DFT results

- DyCrO4 zircon: r²SCAN+U (remark: 4f moments left out) site magnetic moment (max.) 0.80 μB, μ_0M_s 0.15 T, magnetic energy difference ΔE = E_other − E_FM (lowest-energy other order) 5 meV per magnetic atom [experiment: DyCrO4 (scheelite, I41/a): ordered moment 9.67 μB (for Dy, 1.2 K, neutron powder diffraction)]
- CoB2 (Pnma, #62): DFT (r2SCAN) site magnetic moment (max.) 0.83 μB, μ_0M_s 0.47 T, Fermi-level spin polarization magnitude 12 %, magnetic energy difference ΔE = E_other − E_FM (lowest-energy other order) 12 meV per magnetic atom
- GdYSe2S (Cmcm, #63): r²SCAN+rVV10 site magnetic moment (max.) 6.98 μB, μ_0M_s 0.66 T, magnetic energy difference ΔE = E_other − E_FM (lowest-energy other order) 0.0 meV per magnetic atom
- BeMnAl2O6 (P-1, #2): r²SCAN+U site magnetic moment (max.) 2.49 μB, magnetic energy difference ΔE = E_other − E_FM (lowest-energy other order) -17 meV per magnetic atom
- Zn2CrO4 (I-42d, #122): r²SCAN+U site magnetic moment (max.) 1.54 μB, μ_0M_s 0.00 T, magnetic energy difference ΔE = E_other − E_FM (lowest-energy other order) -1 meV per magnetic atom
- Cu2Cr3SbSe8 (R-3m): DFT (r2SCAN) site magnetic moment (max.) 2.89 μB, μ_0M_s 0.33 T, Fermi-level spin polarization magnitude 10 %, magnetic energy difference ΔE = E_other − E_FM (lowest-energy other order) 4 meV per magnetic atom
- Ce6CoBi2 (P21/c, #14): DFT (r2SCAN) site magnetic moment (max.) 1.28 μB, μ_0M_s 0.42 T, Fermi-level spin polarization magnitude 21 %, magnetic energy difference ΔE = E_other − E_FM (lowest-energy other order) 5 meV per magnetic atom
- GdMg3 (Pm-3m, #221): DFT (PBE) site magnetic moment (max.) 7.46 μB, μ_0M_s 0.00 T, Fermi-level spin polarization magnitude 0.0 %, magnetic energy difference ΔE = E_other − E_FM (lowest-energy other order) -104.5 meV per magnetic atom
- KMnSbCl6 (P312): DFT (r2SCAN) (remark: the magnetic order is undecided) site magnetic moment (max.) 4.45 μB, μ_0M_s 0.00 T, magnetic energy difference ΔE = E_other − E_FM (lowest-energy other order) 0.0 meV per magnetic atom
- NbCoH3 (Cmcm, #63): DFT (r2SCAN) site magnetic moment (max.) 0.76 μB, μ_0M_s 0.00 T, Fermi-level spin polarization magnitude 0.0 %, magnetic energy difference ΔE = E_other − E_FM (lowest-energy other order) -22 meV per magnetic atom
- HfMn4P2 (P42/mnm, #136): DFT (r2SCAN) site magnetic moment (max.) 2.28 μB, μ_0M_s 0.00 T, Fermi-level spin polarization magnitude 0.0 %, magnetic energy difference ΔE = E_other − E_FM (lowest-energy other order) -97 meV per magnetic atom
- MnCl2·2H2O (C2/m, #12): r²SCAN+U+rVV10 site magnetic moment (max.) 4.21 μB, μ_0M_s 0.00 T, magnetic energy difference ΔE = E_other − E_FM (lowest-energy other order) -3 meV per magnetic atom